Calculated properties

Calculations on a Hf atom (bonded to 4 Cl, and to 2 F of the surface) of intact adsorbed HfCl4 on amorphous HfO₂ with a surface fluorine density of 6.7 nm⁻² (coverage 0.84 per nm²) with r²SCAN ΔSCF on r²SCAN+rVV10 geometries (remark: its lab check passed, but had no case like this; one small patch, and a learned potential made the glass; the surface is metastable, as it has a lower form; a bond of the surface opens; less sure for a transition metal in a compound) yield a Hf 4f7/2 BE shift from the substrate signal of 1.00 eV, a Hf 4f7/2 initial-state shift vs. the substrate line of 0.74 eV and a final-state relaxation term in BE(Hf 4f7/2) − BE(substrate Hf 4f7/2) of 0.26 eV.